Simulation summary

compound & space group & case & theory & remark & energy of substitution [eV] \\
\hline
HPbSeBr & C2/m & S replacing Br (S$_\text{Br}$), 1 out of 6 & rVV10 & - & 1.97 \\
Pd2B & Pnnm & W substituting for Pd, 1 in 16 & GAM & doubtful: it includes the strain energy of another functional's geometry & 2.47 \\
ordered Sc$_{0.375}$In$_{0.375}$Ga$_{0.25}$N & Pm & Sn replacing In (Sn$_\text{In}$) (site 3 of 3), 1 out of 6 & r²SCAN & - & 1.09 \\
Pd7BiAs2 & Fmmm & Ag substituting for Pd (4-fold site), 1 in 21 & PET-OMAD-S (machine-learned potential) & doubtful & 1.02 \\
Ta$_2$Nb$_3$C$_2$N$_3$ & P3m1 & P replacing C (P$_\text{C}$) (next to 6 Ta), 1 out of 8 & mBEEF & doubtful: it includes the strain energy of another functional's geometry & 0.67 \\
V$_2$W & Fd-3m & Mn replacing vanadium (Mn$_\text{V}$), 1 out of 16 & GGA-PBEsol & - & -0.14 \\
MgHg$_2$Te$_3$ & P3m1 & Se replacing Te (Se$_\text{Te}$) (site 3 of 6), 1 out of 18 & r²SCAN & - & -0.22 \\
ZrS & P4/nmm & Sc replacing Zr (Sc$_\text{Zr}$), 1 out of 16 & r2SCAN+SOC & - & -0.77 \\